DFT results

Formula	Space group	Method	Mean Fermi velocity [10⁵ m/s]
gamma′-Ni3Al	Pm-3m	AM05	2.036